Crystal & Symmetry & System & Theory & Remark & Result \\
\hline
(11$\bar{2}$0) ZnLiNaTe$_{2}$ surface & P3m1, no. 156 & 6.6 Å thick film & r2SCAN meta-GGA & - & E$_{vac}$ − E$_{VBM}$ 5.27 eV \\
dolomite-type BaB$_{2}$SnO$_{6}$ & - & Nb incorporated on the Sn sublattice, 1 out of 4 & TASK & - & total spin moment per cell 0.995 μ_B; maximum site-projected spin moment 0.843 μ_B \\
In$_{2}$Ag$_{3}$Ca$_{2}$ & C2/m, no. 12 & - & PET-OMAD-S (machine-learned potential) & - & lowest q = 0 optical phonon frequency ν$_{opt}$ (minus sign if imaginary) 48.49 1/cm \\
(110) Cu$_{5}$AgNi$_{2}$ surface & Pmm2, no. 25 & 8.3 Å thick film & r2SCAN meta-GGA & - & E$_{vac}$ − E$_{F}$ 4.83 eV \\
Sn$_{4}$Pb$_{2}$S$_{3}$Se$_{3}$ & P$\bar{3}$m1, no. 164 & - & GGA-PBEsol & without LO-TO splitting & highest-frequency Γ mode without LO–TO splitting 219 1/cm \\
ZnCuBa$_{2}$O$_{4}$ & P4/mmm, no. 123 & B incorporated on the Zn sublattice, 1 out of 4 & GGA-PBEsol & - & a 3.901 Å; c 9.095 Å; average distance from the impurity site to the 2 nearest atoms 1.269 Å; relative change in volume per atom 1.559 % \\
CdKCs$_{2}$F$_{6}$ & C2/m, no. 12 & neutral interstitial O, 30-atom cell, chemical potentials of the pure elements & GAM & doubtful: it includes the strain energy of another functional's geometry & E$_{f}$ 2.43 eV \\
MoTa$_{7}$ & R$\bar{3}$m, no. 166 & - & GGA-PBEsol & without LO-TO splitting & highest-frequency Γ mode without LO–TO splitting 192 1/cm \\
ZrLaNO$_{2}$ & Pnma, no. 62 & P incorporated on the N sublattice, 1 out of 8 & r2SCAN meta-GGA & - & substitution energy 2.28 eV \\
Sn$_{2}$AuSb & R$\bar{3}$m, no. 166 & - & HSE06 hybrid DFT & - & calculated bandgap 0.00 eV \\
Cu$_{2}$AuPd$_{2}$ & Cmcm, no. 63 & - & rVV10 & doubtful: it includes the strain energy of another functional's geometry & formation energy -0.09 eV atom⁻¹ \\
(10$\bar{1}$1) Al$_{4}$Cu surface & R$\bar{3}$m, no. 166 & 4.9 Å thick film & r2SCAN meta-GGA & - & surface energy 0.99 J/m2 \\